DFT results

Crystal	Space group	Theory	Result
WHg2O4	C2/c	r2SCAN shifted to the HSE06 gap	static refractive index n(0) 2.37; high-frequency dielectric constant 5.64; refractive index at a wavelength of 589 nm 2.53; long-wavelength Δn 0.391; birefringence value (Δn) at λ = 589 nm 0.521; ν_d 10
Rb2AuBr7	I4/mmm	HSE	calculated band gap E_g 1.81 eV